Simulation summary

HSE06 ΔSCF on r2SCAN geometries gives Zn-site Sn (Sn_Zn) in zinc monoselenide (charge +2, atom: Se with 3 Zn at 2.55 Å and 1 Sn at 2.56 Å, 2.6 Å from the defect) (remark: such values missed their lab check, which had only other elements) a Se 3d binding energy shift with respect to the pristine bulk of 1.33 eV.